Relaxed structures from a DFT study of Ni on Al's site in Ga3AlP4 (P-43m)

They can include metastable forms and reference structures, such as a clean host or a free molecule. Learned potentials proposed many of the starting structures, and made any amorphous part.

A periodic cell (Al5Ga18NiP24, charge -1, atomic moments summing to 1.6 μB), relaxed in r2SCAN:
48
Lattice="-5.4595 -5.4595 5.4595 -5.4595 5.4595 5.4595 -5.4595 0 -10.9189" pbc="T T T"
Ni -5.461 0.004 -10.795
P -6.822 1.373 -6.849
Ga -8.171 -2.71 -5.463
Al -5.446 0.025 -5.474
Ga -8.224 2.756 -5.511
P -9.543 -4.087 -4.179
P -6.801 -1.337 -4.105
P -9.55 1.374 -4.106
Ga -10.896 -2.751 -2.78
Ga -10.952 2.751 -2.779
Ga -5.457 -2.72 -2.733
Ga -8.187 0.005 -2.739
Ga -2.69 0.017 -2.689
P -9.549 -1.372 -1.376
P -4.093 -1.363 -1.359
P -12.287 1.369 -1.383
P -6.827 1.373 -1.363
P -9.562 4.113 -1.402
Ga -8.174 -2.724 0
Al -10.928 -0.001 -0.02
Al -5.457 0.006 0.012
Ga -8.205 2.745 -0.015
P -12.288 -1.374 1.345
P -9.527 -4.095 1.369
P -6.81 -1.373 1.382
P -9.558 1.362 1.354
P -4.105 1.379 1.378
P -6.838 4.086 1.367
Ga -10.917 -2.732 2.715
Ga -13.662 0.031 2.676
Ga -8.19 -0.008 2.73
Ga -2.718 -0.023 2.693
Ga -5.474 -2.777 2.776
Ga -5.442 2.767 2.767
P -9.547 -1.384 4.097
P -4.093 -1.363 4.087
P -12.282 1.36 4.083
P -6.83 1.366 4.09
P -6.743 -4.182 4.179
Ga -8.154 -2.771 5.45
Al -10.925 -0.018 5.461
Al -5.462 -0.003 5.456
Ga -8.211 2.704 5.478
P -6.841 4.097 6.746
P -6.832 -1.36 6.827
P -9.572 1.338 6.836
Ga -8.226 -0.034 8.223
P -9.644 -1.276 9.634

A periodic cell (Al5Ga18NiP24, charge +2, net moment 1 μB), relaxed in HSE06:
48
Lattice="-5.4595 -5.4595 5.4595 -5.4595 5.4595 5.4595 -5.4595 0 -10.9189" pbc="T T T"
Ga -8.213 0.056 -8.159
P -6.831 1.388 -6.803
Ga -8.184 -2.735 -5.514
Al -10.918 0.024 -5.457
Al -5.47 0.002 -5.432
Ga -8.183 2.765 -5.424
P -9.63 -4.185 -4.196
P -12.277 -1.355 -4.1
P -6.855 -1.385 -4.099
P -9.547 1.383 -4.103
Ga -10.959 -2.755 -2.756
Ga -10.858 2.789 -2.765
Ga -8.181 0.002 -2.724
Ga -2.741 -0.043 -2.716
P -6.845 -4.088 -1.392
P -9.547 -1.398 -1.399
P -4.132 -1.352 -1.354
P -12.264 1.404 -1.412
P -6.817 1.365 -1.354
P -9.555 4.125 -1.352
P -15.021 -1.23 -1.3
Ga -8.191 -2.739 0.002
Al -10.898 0.011 -0.042
Al -5.477 0.008 0.042
Ga -8.183 2.729 0
P -1.355 -1.22 1.313
P -9.538 -4.093 1.391
P -6.826 -1.401 1.403
P -12.245 -1.35 1.35
P -9.552 1.366 1.353
P -4.117 1.403 1.407
P -6.813 4.13 1.359
Ga -10.91 -2.729 2.743
Ga -13.633 -0.047 2.715
Ga -8.195 0.001 2.725
Ga -10.923 2.726 2.715
Ga -5.419 -2.758 2.758
Ga -5.505 2.783 2.759
P -9.529 -1.374 4.103
P -4.102 -1.357 4.098
P -6.824 1.383 4.101
P -6.765 -4.184 4.219
Al -10.908 0.014 5.433
Ga -8.181 2.773 5.415
Ga -8.197 -2.731 5.507
Ni -5.455 5.416 5.456
P -9.538 1.392 6.812
Ga -8.158 0.045 8.157

A periodic cell (Al5Ga18NiP24, charge +1, net moment 2 μB), relaxed in HSE06 with forces of up to 0.10 eV/Å left:
48
Lattice="-5.4595 -5.4595 5.4595 -5.4595 5.4595 5.4595 -5.4595 0 -10.9189" pbc="T T T"
Ga -8.214 0.035 -8.163
P -6.851 1.39 -6.803
Ga -8.205 -2.77 -5.486
Al -5.487 -0.004 -5.45
Ga -8.207 2.786 -5.437
P -9.605 -4.209 -4.125
P -6.859 -1.392 -4.101
P -9.558 1.383 -4.107
P -4.107 1.363 -4.097
Ga -10.876 2.788 -2.756
Ga -10.94 -2.766 -2.745
Ga -8.197 -0.002 -2.736
Ga -2.757 -0.021 -2.747
Ga -5.455 2.727 -2.721
P -9.558 -1.39 -1.387
P -4.125 -1.353 -1.367
P -12.273 1.392 -1.407
P -6.826 1.353 -1.364
P -15.05 -1.247 -1.326
P -9.55 4.116 -1.349
Ga -8.194 -2.739 -0.002
Al -10.907 0.009 -0.027
Al -5.475 0.001 0.027
Ga -8.185 2.722 -0.002
P -1.336 -1.234 1.33
P -6.824 4.121 1.349
P -12.257 -1.352 1.361
P -6.826 -1.399 1.389
P -9.548 1.357 1.36
P -4.115 1.389 1.396
Ga -5.441 -2.771 2.749
Ga -13.621 -0.022 2.743
Ga -8.183 -0.001 2.733
Ga -10.925 2.721 2.718
Ga -5.492 2.784 2.744
P -6.796 -4.208 4.145
P -9.526 -1.383 4.1
P -4.104 -1.382 4.101
P -12.278 1.366 4.095
P -6.816 1.383 4.101
Al -10.893 0.004 5.446
Ga -8.164 2.79 5.423
Ga -8.181 -2.763 5.479
Al -5.461 0.008 5.46
P -6.816 -1.38 6.814
P -9.524 1.395 6.81
Ga -8.165 0.02 8.158
Ni -10.917 0.001 10.916

A periodic cell (Al5Ga18NiP24, charge -1, net moment 2 μB), relaxed in HSE06:
48
Lattice="-5.4595 -5.4595 5.4595 -5.4595 5.4595 5.4595 -5.4595 0 -10.9189" pbc="T T T"
Ga -8.205 -0.003 -8.17
P -6.82 1.371 -6.82
Al -5.462 0.006 -5.456
Ga -8.194 2.76 -5.49
Ga -8.231 -2.763 -5.444
P -9.62 -4.156 -4.156
P -6.84 -1.366 -4.106
P -9.566 1.393 -4.107
Ga -10.901 -2.762 -2.769
Ga -5.464 -2.716 -2.731
Ga -8.204 0.013 -2.745
Ga -2.7 0.029 -2.699
Ga -10.951 2.765 -2.741
P -6.832 -4.091 -1.375
P -9.563 -1.366 -1.376
P -4.098 -1.354 -1.365
P -12.284 1.372 -1.368
P -6.828 1.367 -1.367
P -9.558 4.106 -1.363
Ga -8.191 -2.719 -0.001
Al -10.922 0.007 -0.008
Al -5.46 0.005 0.006
Ga -8.191 2.743 -0.001
P -9.549 -4.091 1.373
P -12.282 -1.352 1.364
P -6.818 -1.367 1.376
P -1.39 -1.312 1.385
P -9.553 1.367 1.366
P -4.097 1.37 1.364
P -6.824 4.108 1.363
Ga -10.917 -2.716 2.729
Ga -13.683 0.028 2.698
Ga -8.177 0.013 2.743
Ga -5.43 2.761 2.734
Ga -5.48 -2.763 2.769
P -9.544 -1.364 4.105
P -4.108 -1.362 4.105
P -6.813 1.393 4.104
P -6.765 -4.155 4.159
Ga -8.154 -2.761 5.44
Al -10.919 0.009 5.456
Al -5.461 0.004 5.459
Ga -8.182 2.763 5.488
Ni -5.455 5.335 5.452
P -6.813 -1.365 6.811
P -9.559 1.374 6.82
Ga -8.173 -0.003 8.165
P -9.522 -1.323 9.524

A periodic cell (Al5Ga18NiP24, charge -2, net moment 1 μB), relaxed in HSE06:
48
Lattice="-5.4595 -5.4595 5.4595 -5.4595 5.4595 5.4595 -5.4595 0 -10.9189" pbc="T T T"
P -9.56 -1.371 -6.81
P -6.836 1.368 -6.829
Al -5.472 0.019 -5.467
Ga -8.218 2.776 -5.511
Ga -8.228 -2.773 -5.42
P -9.589 -4.149 -4.115
P -6.832 -1.353 -4.099
P -9.565 1.392 -4.104
Ga -10.888 -2.767 -2.764
Ga -10.971 2.781 -2.76
Ga -5.464 -2.703 -2.713
Ga -13.66 -0.048 -2.711
Ga -8.2 0.026 -2.741
Ga -2.706 0.05 -2.712
P -9.564 -1.346 -1.371
P -4.085 -1.349 -1.361
P -12.285 1.372 -1.371
P -6.817 1.38 -1.365
P -9.559 4.113 -1.363
P -6.819 -4.081 -1.343
Ga -8.187 -2.692 0.004
Ni -16.354 0.009 0.001
Al -10.925 0.022 -0.003
Al -5.449 0.011 0.006
Ga -8.19 2.753 0
P -1.318 -1.282 1.317
P -9.556 -4.081 1.351
P -6.807 -1.352 1.384
P -12.287 -1.344 1.36
P -9.557 1.382 1.374
P -4.091 1.365 1.368
P -6.821 4.108 1.365
Ga -10.915 -2.703 2.717
Ga -8.178 0.022 2.747
Ga -2.714 -0.049 2.71
Ga -13.666 0.05 2.717
Ga -5.487 -2.778 2.778
Ga -5.405 2.773 2.752
P -6.783 -4.167 4.138
P -9.548 -1.355 4.106
P -6.81 1.392 4.103
Ga -8.147 -2.776 5.422
Al -10.905 0.018 5.476
Al -5.459 -0.002 5.46
Ga -8.154 2.777 5.513
P -6.814 -1.372 6.812
P -9.537 1.37 6.833
P -9.594 -1.298 9.589

A periodic cell (Al5Ga18NiP24, charge -3), relaxed in HSE06:
48
Lattice="-5.4595 -5.4595 5.4595 -5.4595 5.4595 5.4595 -5.4595 0 -10.9189" pbc="T T T"
P -6.812 1.359 -6.868
Ga -8.228 2.77 -5.566
Al -10.908 -0.005 -5.468
Al -5.452 0.018 -5.498
Ga -8.249 -2.775 -5.407
P -9.652 -4.196 -4.207
P -12.161 4.204 -4.213
P -6.809 -1.34 -4.11
P -9.556 1.402 -4.112
Ga -10.851 -2.776 -2.801
Ga -8.196 0.026 -2.754
Ga -11.009 2.769 -2.78
Ga -5.448 -2.692 -2.719
Ga -13.689 -0.086 -2.685
Ga -2.66 0.08 -2.689
P -6.808 -4.083 -1.359
P -4.05 -1.354 -1.366
P -9.558 -1.335 -1.366
P -12.309 1.36 -1.361
P -6.813 1.383 -1.377
P -9.552 4.1 -1.401
Ga -8.179 -2.694 -0.008
Al -10.941 0.016 -0.003
Al -5.423 0.016 -0.014
Ga -8.183 2.768 -0.009
P -9.55 -4.082 1.344
P -12.311 -1.355 1.35
P -4.053 1.359 1.344
P -6.803 -1.334 1.352
P -9.55 1.383 1.36
P -6.809 4.097 1.382
Ga -10.914 -2.694 2.703
Ga -2.67 -0.085 2.666
Ga -8.166 0.027 2.738
Ga -13.698 0.082 2.669
Ga -5.508 -2.777 2.782
Ga -5.351 2.768 2.762
P -4.094 -1.372 4.091
P -9.552 -1.341 4.094
P -6.802 1.399 4.095
P -6.706 -4.197 4.188
Ga -8.111 -2.776 5.388
Al -10.909 0.018 5.483
Ga -8.131 2.77 5.545
P -6.806 -1.373 6.807
P -9.545 1.36 6.849
P -9.658 -1.254 9.654
Ni -10.909 0.007 10.909

A periodic cell (Al5Ga18NiP24, charge +3), relaxed in HSE06:
48
Lattice="-5.4595 -5.4595 5.4595 -5.4595 5.4595 5.4595 -5.4595 0 -10.9189" pbc="T T T"
Ga -8.189 0.068 -8.18
P -6.838 1.391 -6.8
Ga -8.172 -2.719 -5.52
Al -5.475 0 -5.426
Ga -8.201 2.759 -5.392
P -9.634 -4.195 -4.195
P -6.852 -1.388 -4.091
P -9.548 1.357 -4.097
Ga -10.837 2.763 -2.75
Ga -10.973 -2.733 -2.735
Ga -2.751 -0.059 -2.734
Ga -8.173 -0.009 -2.714
Ga -5.454 2.711 -2.718
P -6.841 -4.097 -1.391
P -9.539 -1.404 -1.394
P -4.135 -1.35 -1.355
P -12.271 1.395 -1.402
P -6.818 1.36 -1.354
P -15.097 -1.24 -1.261
P -9.561 4.124 -1.345
Ga -8.188 -2.752 -0.003
Al -10.898 0 -0.044
Al -5.483 0.003 0.04
Ni -0.012 0.009 0.013
Ga -8.19 2.715 -0.005
P -1.306 -1.264 1.28
P -6.82 4.124 1.344
P -9.538 -4.096 1.384
P -12.245 -1.351 1.352
P -6.835 -1.403 1.389
P -9.556 1.359 1.351
P -4.114 1.399 1.404
Ga -5.408 -2.731 2.726
Ga -13.627 -0.062 2.73
Ga -8.205 -0.012 2.708
Ga -10.923 2.711 2.713
Ga -5.543 2.765 2.747
P -9.525 -1.391 4.086
P -4.085 -1.359 4.081
P -6.833 1.356 4.095
P -6.742 -4.195 4.191
Al -10.903 -0.004 5.421
Ga -8.18 2.756 5.388
Ga -8.201 -2.725 5.516
Al -5.46 0.009 5.458
P -6.837 -1.354 6.836
P -9.547 1.386 6.802
Ga -8.189 0.07 8.175

A periodic cell (Al5Ga18NiP24, charge +1), relaxed in HSE06 with forces of up to 0.14 eV/Å left:
48
Lattice="-5.4595 -5.4595 5.4595 -5.4595 5.4595 5.4595 -5.4595 0 -10.9189" pbc="T T T"
P -6.837 1.385 -6.809
Ga -8.209 -2.774 -5.502
Ga -8.181 2.786 -5.452
Al -5.473 0.003 -5.435
P -9.659 -4.243 -4.257
P -6.866 -1.39 -4.112
P -9.556 1.413 -4.11
P -4.072 1.359 -4.064
Ga -10.938 -2.806 -2.795
Ga -10.901 2.829 -2.788
Ga -5.473 -2.731 -2.746
Ga -8.198 0.007 -2.74
Ga -2.722 -0.037 -2.69
P -6.854 -4.099 -1.403
P -9.558 -1.413 -1.415
P -4.135 -1.355 -1.354
P -14.936 -1.173 -1.363
P -12.255 1.41 -1.427
P -6.824 1.357 -1.355
P -9.56 4.121 -1.357
Al -10.9 0.009 -0.053
Ga -8.19 -2.736 -0.001
Al -5.477 0.005 0.049
Ga -8.189 2.731 -0.001
P -12.241 -1.352 1.35
P -6.819 -1.414 1.415
P -1.435 -1.154 1.361
P -9.553 1.358 1.356
P -4.127 1.41 1.42
P -6.821 4.124 1.361
Ga -10.907 -2.731 2.744
Ga -13.659 -0.044 2.688
Ga -8.182 0.005 2.738
Ga -5.442 -2.807 2.794
Ga -2.816 0.04 2.812
Ga -5.477 2.822 2.779
P -9.526 -1.379 4.111
P -4.137 -1.378 4.13
P -6.825 1.414 4.107
P -6.734 -4.238 4.267
Al -10.913 0.012 5.437
Ni -5.455 5.248 5.45
Ga -8.179 -2.767 5.493
Al -5.462 0.037 5.459
Ga -8.188 2.794 5.452
P -6.787 -1.379 6.786
P -9.539 1.387 6.812
Ga -8.103 0.033 8.104

A periodic cell (Al5Ga18NiP24, charge +2, net moment 1 μB), relaxed in DD-RSH-CAM:
48
Lattice="-5.4595 -5.4595 5.4595 -5.4595 5.4595 5.4595 -5.4595 0 -10.9189" pbc="T T T"
Ga -8.228 0.053 -8.144
P -6.811 1.387 -6.818
Ga -8.165 -2.708 -5.48
Al -10.913 0.033 -5.455
Al -5.451 0.008 -5.459
Ga -8.184 2.762 -5.438
P -9.539 -4.095 -4.128
P -12.262 -1.342 -4.11
P -6.81 -1.347 -4.101
P -9.539 1.377 -4.097
Ga -10.927 -2.717 -2.745
Ga -8.171 0.006 -2.73
Ga -2.725 -0.01 -2.742
Ga -10.862 2.725 -2.71
P -9.538 -1.361 -1.369
P -15.011 -1.297 -1.351
P -4.109 -1.335 -1.366
P -12.279 1.363 -1.362
P -6.809 1.374 -1.362
P -9.545 4.123 -1.364
Ga -8.178 -2.733 -0.007
Al -10.905 -0.004 -0.005
Al -5.467 0.017 0.008
Ga -8.184 2.733 -0.011
Ni -0.096 -0.069 0.09
P -9.547 1.367 1.346
P -6.818 4.117 1.346
P -9.549 -4.085 1.359
P -12.256 -1.356 1.361
P -6.825 -1.352 1.357
P -4.096 1.393 1.373
P -1.49 -1.453 1.482
Ga -10.904 -2.731 2.733
Ga -5.445 -2.713 2.718
Ga -13.626 -0.01 2.718
Ga -8.187 0.006 2.723
Ga -10.909 2.732 2.713
Ga -5.493 2.767 2.731
P -6.807 -4.084 4.085
P -9.543 -1.356 4.092
P -4.115 -1.36 4.116
P -12.271 1.376 4.083
P -6.819 1.376 4.093
Al -10.917 -0.002 5.439
Ga -8.217 2.721 5.412
Ga -8.178 -2.714 5.474
P -9.571 1.363 6.822
Ga -8.173 0.025 8.168

A periodic cell (Al5Ga18NiP24, charge -1, net moment 2 μB), relaxed in DD-RSH-CAM with forces of up to 0.10 eV/Å left:
48
Lattice="-5.4595 -5.4595 5.4595 -5.4595 5.4595 5.4595 -5.4595 0 -10.9189" pbc="T T T"
P -6.804 1.357 -6.822
Al -5.452 0.003 -5.461
Ga -8.184 2.736 -5.49
Ga -8.217 -2.743 -5.44
P -9.582 -4.113 -4.118
P -6.825 -1.352 -4.108
P -9.566 1.381 -4.106
Ga -10.9 -2.74 -2.755
Ga -5.462 -2.713 -2.729
Ga -8.2 0.012 -2.741
Ga -2.711 0.033 -2.713
Ga -10.953 2.74 -2.729
P -6.823 -4.09 -1.362
P -9.567 -1.35 -1.362
P -4.093 -1.356 -1.362
P -6.823 1.368 -1.366
P -9.561 4.101 -1.366
P -12.282 1.359 -1.347
Ga -8.19 -2.712 -0.001
Al -10.924 0.003 0.007
Al -5.459 0.001 -0.01
Ga -8.191 2.743 -0.001
P -4.1 1.356 1.343
P -9.557 -4.089 1.36
P -12.287 -1.355 1.361
P -6.813 -1.351 1.363
P -1.403 -1.36 1.401
P -9.559 1.367 1.364
P -6.821 4.102 1.364
Ga -10.919 -2.714 2.727
Ga -13.67 0.033 2.712
Ga -8.181 0.011 2.739
Ga -2.743 -0.002 2.741
Ga -5.429 2.737 2.722
Ga -5.482 -2.742 2.755
P -6.802 -4.112 4.12
P -9.559 -1.35 4.106
P -4.108 -1.352 4.107
P -6.813 1.381 4.104
Ga -8.168 -2.741 5.438
Al -10.928 0.006 5.463
Al -5.46 0.004 5.458
Ga -8.191 2.74 5.489
Ni -5.454 5.363 5.451
P -6.812 -1.353 6.809
P -9.574 1.361 6.822
Ga -8.176 -0.001 8.173
P -9.509 -1.37 9.509

A periodic cell (Al5Ga18NiP24, charge -2, net moment 1 μB), relaxed in DD-RSH-CAM with forces of up to 0.21 eV/Å left:
48
Lattice="-5.4595 -5.4595 5.4595 -5.4595 5.4595 5.4595 -5.4595 0 -10.9189" pbc="T T T"
P -9.567 -1.36 -6.807
P -6.813 1.356 -6.839
Al -10.917 0.003 -5.458
Al -5.449 0.022 -5.478
Ga -8.211 2.75 -5.525
Ga -8.209 -2.735 -5.416
P -9.575 -4.084 -4.108
P -6.802 -1.326 -4.101
P -9.566 1.389 -4.103
Ga -10.988 2.758 -2.756
Ga -10.882 -2.733 -2.748
Ga -5.456 -2.702 -2.716
Ga -13.663 -0.051 -2.709
Ga -8.2 0.023 -2.74
Ga -2.693 0.056 -2.696
P -4.079 -1.353 -1.356
P -12.295 1.362 -1.35
P -6.819 1.376 -1.363
P -9.563 4.106 -1.38
P -6.814 -4.087 -1.346
P -9.566 -1.324 -1.342
Ga -8.188 -2.702 0.004
Ni -16.313 -0.011 0.026
Al -10.937 0.024 0.015
Al -5.444 0.011 -0.009
Ga -8.192 2.758 -0.001
P -1.348 -1.324 1.323
P -4.082 1.352 1.343
P -9.557 -4.087 1.359
P -12.304 -1.348 1.355
P -6.807 -1.339 1.359
P -9.558 1.377 1.369
P -6.82 4.102 1.377
Ga -10.924 -2.701 2.718
Ga -2.713 -0.052 2.706
Ga -8.178 0.017 2.743
Ga -13.677 0.062 2.707
Ga -5.401 2.74 2.739
Ga -5.498 -2.755 2.771
P -6.778 -4.135 4.144
P -9.566 -1.34 4.107
P -6.813 1.382 4.105
Ga -8.152 -2.752 5.416
Al -10.924 0.012 5.482
Ga -8.173 2.743 5.52
P -6.808 -1.36 6.808
P -9.567 1.353 6.842
P -9.584 -1.339 9.562

A periodic cell (Al5Ga18NiP24, charge -3), relaxed in DD-RSH-CAM:
48
Lattice="-5.4595 -5.4595 5.4595 -5.4595 5.4595 5.4595 -5.4595 0 -10.9189" pbc="T T T"
P -6.815 1.357 -6.858
P -9.55 -1.364 -6.826
Ga -8.231 2.772 -5.562
Al -5.455 0.022 -5.49
Ga -8.249 -2.778 -5.408
P -9.655 -4.196 -4.207
P -12.156 4.203 -4.216
P -6.812 -1.342 -4.113
P -9.559 1.391 -4.115
Ga -10.857 -2.779 -2.803
Ga -8.192 0.027 -2.751
Ga -11.003 2.771 -2.782
Ga -5.449 -2.692 -2.717
Ga -13.693 -0.084 -2.681
Ga -2.657 0.078 -2.687
P -6.814 -4.085 -1.36
P -9.563 -1.338 -1.374
P -4.057 -1.347 -1.359
P -12.299 1.36 -1.363
P -6.804 1.381 -1.371
P -9.559 4.106 -1.389
Ga -8.181 -2.691 -0.008
Al -10.936 0.016 -0.009
Al -5.425 0.017 -0.006
Ga -8.182 2.766 -0.01
P -9.547 -4.085 1.345
P -12.303 -1.348 1.343
P -4.059 1.361 1.346
P -6.798 -1.337 1.357
P -9.558 1.382 1.355
P -6.803 4.103 1.372
Ga -10.913 -2.693 2.701
Ga -2.666 -0.085 2.661
Ga -8.17 0.027 2.734
Ga -13.701 0.079 2.668
Ga -5.501 -2.779 2.784
Ga -5.358 2.77 2.764
P -9.549 -1.343 4.096
P -6.802 1.39 4.098
P -6.702 -4.198 4.188
Ga -8.109 -2.779 5.387
Al -10.907 0.02 5.473
Al -5.451 -0.009 5.451
Ga -8.13 2.772 5.543
P -6.809 -1.365 6.808
P -9.545 1.357 6.839
P -9.662 -1.256 9.656
Ni -10.909 0.007 10.909

A periodic cell (Al5Ga18NiP24, charge -3), relaxed in DD-RSH-CAM with forces of up to 0.14 eV/Å left:
48
Lattice="-5.4595 -5.4595 5.4595 -5.4595 5.4595 5.4595 -5.4595 0 -10.9189" pbc="T T T"
P -6.805 1.361 -6.854
Al -10.909 -0.003 -5.466
Al -5.454 0.021 -5.492
Ga -8.193 2.762 -5.533
Ni -10.893 5.391 -5.454
Ga -8.21 -2.73 -5.426
P -9.587 -4.107 -4.147
P -6.801 -1.334 -4.111
P -9.56 1.397 -4.121
Ga -10.869 -2.733 -2.769
Ga -8.196 0.033 -2.757
Ga -10.97 2.763 -2.753
Ga -5.452 -2.721 -2.729
Ga -13.655 -0.052 -2.714
Ga -2.68 0.067 -2.704
P -4.075 -1.352 -1.37
P -9.553 -1.333 -1.364
P -12.287 1.366 -1.357
P -6.806 1.37 -1.368
P -9.55 4.108 -1.38
Ga -8.18 -2.721 -0.007
Al -10.934 0.015 -0.01
Al -5.43 0.013 -0.008
Ga -8.184 2.734 -0.01
P -9.552 -4.092 1.345
P -1.342 -1.33 1.33
P -4.072 1.361 1.336
P -12.288 -1.351 1.35
P -6.805 -1.339 1.351
P -9.559 1.37 1.355
P -6.814 4.102 1.359
Ga -10.912 -2.722 2.712
Ga -2.703 -0.052 2.697
Ga -8.166 0.033 2.738
Ga -13.677 0.067 2.687
Ga -5.394 2.753 2.727
Ga -5.489 -2.743 2.754
P -6.761 -4.125 4.136
P -9.555 -1.342 4.094
P -4.098 -1.346 4.098
P -12.268 1.367 4.103
P -6.799 1.393 4.102
Ga -8.144 -2.743 5.406
Al -10.908 0.017 5.474
Ga -8.174 2.752 5.509
P -6.805 -1.348 6.804
P -9.556 1.356 6.835
P -9.572 -1.33 9.559

A periodic cell (Al5Ga18NiP24, charge +3), relaxed in DD-RSH-CAM:
48
Lattice="-5.4595 -5.4595 5.4595 -5.4595 5.4595 5.4595 -5.4595 0 -10.9189" pbc="T T T"
Ga -8.189 0.07 -8.181
P -6.835 1.391 -6.797
Ga -8.172 -2.72 -5.52
Ni -10.934 -5.438 -5.442
Al -5.478 0 -5.43
Ga -8.205 2.762 -5.398
P -9.621 -4.206 -4.194
P -6.848 -1.384 -4.092
P -9.551 1.355 -4.101
P -4.086 1.361 -4.083
Ga -10.841 2.768 -2.757
Ga -10.969 -2.74 -2.743
Ga -2.757 -0.063 -2.739
Ga -8.174 -0.008 -2.713
Ga -5.455 2.71 -2.719
P -9.543 -1.404 -1.395
P -4.141 -1.348 -1.351
P -12.266 1.395 -1.401
P -6.814 1.356 -1.35
P -9.565 4.125 -1.342
P -15.102 -1.222 -1.247
Ga -8.189 -2.75 -0.003
Al -10.897 -0.001 -0.048
Al -5.482 0.003 0.045
Ga -8.19 2.716 -0.005
P -12.24 -1.349 1.346
P -1.307 -1.255 1.271
P -9.56 1.355 1.346
P -6.815 4.125 1.342
P -6.832 -1.401 1.389
P -4.119 1.4 1.404
Ga -5.412 -2.737 2.731
Ga -13.62 -0.066 2.735
Ga -8.204 -0.011 2.709
Ga -10.923 2.71 2.714
Ga -5.536 2.773 2.756
P -9.527 -1.39 4.088
P -4.087 -1.357 4.083
P -12.293 1.36 4.077
P -6.828 1.354 4.098
P -6.751 -4.207 4.188
Al -10.9 -0.007 5.423
Ga -8.179 2.755 5.391
Ga -8.198 -2.729 5.517
Al -5.459 0.007 5.458
P -6.834 -1.351 6.833
P -9.552 1.383 6.8
Ga -8.189 0.068 8.175

A periodic cell (Al5Ga18NiP24, charge +3), relaxed in DD-RSH-CAM:
48
Lattice="-5.4595 -5.4595 5.4595 -5.4595 5.4595 5.4595 -5.4595 0 -10.9189" pbc="T T T"
P -6.835 1.376 -6.821
Ga -8.149 -2.715 -5.499
Al -5.462 0.005 -5.465
Ni -10.879 -5.331 -5.389
Ga -8.211 2.739 -5.444
P -6.811 -1.347 -4.096
P -9.559 1.362 -4.108
P -9.427 -4.014 -3.992
Ga -2.775 -0.035 -2.766
Ga -10.88 2.742 -2.756
Ga -10.941 -2.723 -2.712
Ga -8.188 -0.011 -2.736
Ga -5.467 2.705 -2.729
P -4.12 -1.35 -1.36
P -12.27 1.372 -1.389
P -6.831 1.358 -1.358
P -9.564 4.114 -1.363
P -9.536 -1.354 -1.35
Ga -8.182 -2.75 0
Al -10.908 0.007 -0.005
Al -5.472 -0.001 0.01
Ga -8.199 2.715 -0.011
P -9.573 -4.083 1.345
P -12.261 -1.358 1.346
P -1.392 -1.347 1.344
P -6.827 -1.369 1.366
P -9.553 1.37 1.356
P -4.115 1.369 1.382
P -6.838 4.109 1.352
Ga -5.439 -2.752 2.72
Ga -8.205 -0.026 2.718
Ga -2.748 0.012 2.74
Ga -10.913 2.72 2.718
Ga -5.516 2.734 2.733
Ga -13.597 -0.058 2.759
P -6.869 -4.114 4.062
P -9.562 -1.371 4.087
P -4.114 -1.371 4.104
P -12.255 1.372 4.103
P -6.84 1.362 4.089
Ga -8.192 2.729 5.425
Ga -8.211 -2.746 5.478
Al -10.912 -0.024 5.461
Al -5.473 0.002 5.452
P -6.819 -1.37 6.813
P -9.556 1.358 6.81
Ga -8.179 0.011 8.18
P -9.586 -1.326 9.556

A periodic cell (Al5Ga18NiP24, charge +1), relaxed in DD-RSH-CAM:
48
Lattice="-5.4595 -5.4595 5.4595 -5.4595 5.4595 5.4595 -5.4595 0 -10.9189" pbc="T T T"
Ga -8.257 0.036 -8.107
P -6.814 1.37 -6.811
Ga -8.213 -2.756 -5.509
Ga -8.163 2.776 -5.478
Al -5.469 -0.002 -5.446
P -9.624 -4.19 -4.214
P -12.241 -1.364 -4.127
P -6.852 -1.386 -4.117
P -9.552 1.414 -4.12
P -4.084 1.359 -4.08
Ga -10.917 -2.78 -2.774
Ga -10.898 2.8 -2.765
Ga -5.475 -2.733 -2.742
Ga -8.194 0.013 -2.748
Ga -2.732 -0.023 -2.701
P -6.84 -4.099 -1.385
P -9.555 -1.381 -1.4
P -4.134 -1.355 -1.362
P -14.918 -1.242 -1.387
P -12.267 1.389 -1.408
P -6.819 1.359 -1.355
P -9.559 4.124 -1.362
Ga -8.188 -2.722 0
Al -10.901 0.007 -0.035
Al -5.477 0.001 0.033
Ga -8.19 2.728 -0.003
P -12.245 -1.352 1.357
P -6.82 -1.383 1.402
P -1.462 -1.234 1.386
P -9.556 1.359 1.356
P -4.118 1.392 1.404
P -6.821 4.125 1.362
Ga -10.906 -2.731 2.738
Ga -13.649 -0.025 2.697
Ga -8.185 0.011 2.747
Ga -5.462 -2.784 2.775
Ga -5.48 2.796 2.758
P -9.534 -1.381 4.115
P -4.141 -1.362 4.124
P -6.827 1.414 4.117
P -6.763 -4.191 4.219
Al -10.915 0.001 5.445
Ga -8.17 -2.756 5.501
Al -5.462 0.039 5.46
Ga -8.213 2.777 5.475
Ni -5.458 5.243 5.456
P -9.564 1.37 6.812
Ga -8.123 0.029 8.103
